First-principles data

With HSE06 on r²SCAN geometries, we obtain for an O atom (bonded to 2 In, 1 Ga and 1 Zn at 1.97 to 2.54 Å) in amorphous InGaZnO4 (quenched, defect-free, sample ID 5) (remark: such values missed their lab check; a learned potential made the glass) a quadrupole coupling C_Q of ¹⁷O of 1.83 MHz.